First-principles data

At the r2SCAN+rVV10 level, the reaction O-H* + MoO2Cl2 → O-MoO2Cl* + HCl at a full inhibitor layer of 3-hexyne (bound by hexyne + H* → C6H11*; 2.7 per nm²), less one molecule per cell, on amorphous TiO2 with 4.1 OH per nm² (1.46 nm² cell) (remark: an unconfirmed saddle; one patch of a glass that a learned potential made) shows a H–Cl distance of the forming or breaking bond in the activated complex of 1.42 Å, a Mo–O distance of the forming or breaking bond in the activated complex of 2.01 Å, an O–H distance of the forming or breaking bond in the activated complex of 1.43 Å and a Mo–Cl distance of the forming or breaking bond in the activated complex of 3.26 Å. At the transition-state theory on HSE06-D3(BJ)//r2SCAN+rVV10 level, the ligand transfer O* + BBr3 → O-BBr2* + Br*, which hands Br to a top Mo atom (originally bonded to 6 O) on bare alpha-MoO3(010) (1.29 nm² surface cell) (remark: not checked against measurements; a higher saddle may lie on the way; its electronic state is in doubt; the saddle covers only a later part of the step; the slab may be too thin) shows a common logarithm of the elementary-step rate constant in s⁻¹ at 150 °C, referenced to the adsorbed state of 6.0, a common logarithm of the elementary-step rate constant in s⁻¹ at 250 °C, referenced to the adsorbed state of 7.2 and a common logarithm of the elementary-step rate constant in s⁻¹ at 350 °C, referenced to the adsorbed state of 8.1. At the HSE06 on r2SCAN geometries level, an O atom (bonded to 1 In, 1 Ga and 1 Zn; 3.34 Å from the defect) (the higher in coupling of 2 such) at an O vacancy holding one H (charge -1; as H on metal; the missing O was bonded to 2 In and 2 Zn; nearest metals In at 2.1 Å, Zn at 2.2 Å, Zn at 2.3 Å, In at 2.4 Å and In at 2.8 Å) in amorphous In-Ga-Zn oxide (In:Ga:Zn = 4:2:3) (remark: such values missed their lab check; a learned potential made the glass; it may ionize in a larger cell; metals trap two of the electrons, and in HSE06 such forms are almost never as stable as charge +1) shows an electric quadrupole coupling constant C_Q of the O-17 nucleus of 5.59 MHz. According to r2SCAN on r2SCAN+rVV10 geometries, an N atom (bonded to 2 C and Al; accepting an H bond from O; one of 2 alike) of intact adsorbed Al(NMe2)3 on α-cristobalite SiO2(101) surface with 4.9 single silanol groups per nm² (at a coverage of 0.61/nm²) (remark: at best metastable, as a reacted form is lower) has an initial-state Bader charge of N (no core hole) of -1.43 e, a final-state Bader charge of N, including the core-hole charge of -1.27 e, a Bader electron gain ΔN of the adsorbate in response to core ionization (overestimates the transferred charge) of 0.12 and an initial-state ΔBE(N 1s) range across like atoms (max − min) of 0.07 eV.